Computed values

r²SCAN+rVV10 gives tetragonal GeK2MgSe4 (I-42m) a hole mass (in the ab plane) of 0.86 m_e and a hole mass (along c) of 1.6 m_e.
r²SCAN+rVV10 predicts that triclinic C17H13AgClN3O4S (P-1) has a hole mass (at 14° from the normal to the ab plane) of 11 m_e and a hole mass (at 8° from a) of 18 m_e.
r²SCAN+rVV10 gives triclinic C24H28N4O14 (P1) a hole mass (at 15° from a) of 8.7 m_e and a hole mass (at 16° from the normal to the ac plane) of 12 m_e.
r²SCAN+rVV10 gives tetragonal AgGaMg2Te4 (I-42m) a hole mass (in the ab plane) of 0.83 m_e and a hole mass (along c) of 0.72 m_e.
r²SCAN+U predicts that monoclinic F6InTiZn (C2/c) has a hole mass (along a) of 14 m_e.
r²SCAN+U predicts that monoclinic F2Li2O2V (Cm) has a hole mass (along b) of 3.8 m_e, a hole mass (at 2° from the normal to the bc plane) of 13 m_e and a hole mass (at 2° from c) of 28 m_e.
r²SCAN+rVV10 predicts that K2Sn(SH)6 (R-3) has a hole mass (in the ab plane) of 3.0 m_e and a hole mass (along c) of 1.5 m_e.
DFT-r2SCAN gives gamma-B4Na2O7 a hole mass (at 5° from a) of 10 m_e and a hole mass (at 21° from [111]) of 26 m_e.
r²SCAN+rVV10 gives orthorhombic CsCuSe4Sm2 (Cmcm) a hole mass (along a) of 0.55 m_e, a hole mass (along c) of 1.6 m_e and a hole mass (along b) of 2.9 m_e.
DFT-r2SCAN gives orthorhombic CdGaNO (Pca2_1) a hole mass (along c) of 1.1 m_e, a hole mass (along a) of 1.2 m_e and a hole mass (along b) of 3.8 m_e.
r²SCAN+U gives rhombohedral CeCoF6 (R-3m) a hole mass (along c) of 29 m_e.
r²SCAN+rVV10 gives CsFe2S3 (Cmcm) a hole mass (along c) of 3.6 m_e, a hole mass (along a) of 11 m_e and a hole mass (along b) of 20 m_e.
r²SCAN+rVV10 predicts that KScP2S6 (Fdd2) has a hole mass (along c) of 2.3 m_e, a hole mass (along b) of 3.2 m_e and a hole mass (along a) of 4.0 m_e.
r²SCAN+U predicts that monoclinic CaCrMgNaO12Si4 (C2) has a hole mass (at 3° from c) of 6.7 m_e.
r²SCAN+rVV10 gives trigonal KRbSSe (P3m1) a hole mass (in the ab plane) of 4.2 m_e and a hole mass (along c) of 1.2 m_e.
DFT-r2SCAN predicts that tetragonal AgOPTh (P4/nmm) has a hole mass (in the ab plane) of 0.20 m_e and a hole mass (along c) of 0.61 m_e.
r²SCAN+rVV10 predicts that hexagonal S2Sn (P6_3/mmc) has a hole mass (in the ab plane) of 1.1 m_e and a hole mass (along c) of 1.0 m_e.
DFT-r2SCAN gives Cs2RuTe3O12 (R-3m) a hole mass (in the ab plane) of 7.2 m_e and a hole mass (along c) of 12 m_e.
DFT-r2SCAN gives monoclinic K2O13Zr6 (C2/m) a hole mass (at 16° from c) of 6.2 m_e, a hole mass (along b) of 10 m_e and a hole mass (at 16° from the normal to the bc plane) of 14 m_e.
r²SCAN+U+rVV10 gives TlMnCrI6 (P312) a hole mass (in the ab plane) of 1.1 m_e and a hole mass (along c) of 0.76 m_e.
r²SCAN+rVV10 gives tetragonal LaCmO2Br2 (P4mm) a hole mass (in the ab plane) of 6.0 m_e and a hole mass (along c) of 23 m_e.
r²SCAN+rVV10 predicts that C4H7GaO8 (Ibam) has a hole mass (along b) of 3.4 m_e, a hole mass (along c) of 4.6 m_e and a hole mass (along a) of 7.6 m_e.
r²SCAN+rVV10 predicts that monoclinic C16H14N2O (P2_1/m) has a hole mass (along b) of 1.3 m_e.
DFT-r2SCAN predicts that tetragonal Ba5Dy8O21Zn4 (I4/m) has a hole mass (in the ab plane) of 4.9 m_e and a hole mass (along c) of 0.61 m_e.
DFT-r2SCAN predicts that trigonal Ba3O8Si2Sr (P-3m1) has a hole mass (in the ab plane) of 7.2 m_e and a hole mass (along c) of 2.5 m_e.
DFT-r2SCAN gives SrCaF4 (R-3m) a hole mass (in the ab plane) of 3.4 m_e and a hole mass (along c) of 3.8 m_e.
DFT-r2SCAN predicts that tetragonal K2La2O10Ti3 (I4/mmm) has a hole mass (in the ab plane) of 2.2 m_e.
r²SCAN+U+rVV10 gives monoclinic CaCl5CsMn (C2/c) a hole mass (at 8° from the normal to the bc plane) of 1.4 m_e, a hole mass (along b) of 4.0 m_e and a hole mass (at 8° from c) of 4.2 m_e.
DFT-r2SCAN predicts that Tl2Pd3(P2O7)2 (Imma) has a hole mass (along b) of 5.3 m_e, a hole mass (along a) of 6.9 m_e and a hole mass (along c) of 13 m_e.
r²SCAN+rVV10 predicts that Ba3Bi2 (R-3c) has a hole mass (in the ab plane) of 1.4 m_e and a hole mass (along c) of 1.6 m_e.
r²SCAN+rVV10 predicts that monoclinic Ba2CeCu2Se5 (C2/m) has a hole mass (along b) of 0.77 m_e, a hole mass (at 3° from a) of 1.4 m_e and a hole mass (at 3° from the normal to the ab plane) of 10 m_e.
DFT-r2SCAN gives HgZn(SCN)4 (I-4) a hole mass (in the ab plane) of 14 m_e and a hole mass (along c) of 3.2 m_e.